Simulation summary

Formula	Symmetry	System	Method	Remark	Result
ZnInGaO4	R3m	Sb on Zn's site, ordered model, charge +2, 1 unpaired electron, no free-carrier scattering, 1e20 defects/cm³, averaged over directions	r2SCAN + T-matrix and Boltzmann transport	this method missed its lab check on dopants that give free carriers; the defect's scattering is probably a little low; leaves out scattering by the defect's spin or reorientation; the real, disordered material conducts heat much less well	lattice thermal conductivity κ_L at 300 K including only the force-constant perturbation of the defect 13.0 W/(m K)
beta-Si3N4	-	Rh_Si defect, charge +1, no free-carrier scattering, 1e20 defects/cm³	r2SCAN + T-matrix and Boltzmann transport	this method missed its lab check on dopants that give free carriers; the defect's scattering is probably a little low; may not be converged in the phonon mesh; this method makes the pure crystal's conductivity far too high	in-plane (⊥ c) lattice thermal conductivity at 300 K 49.8 W/(m K); κ_L ∥ c at 300 K 88.9 W/(m K)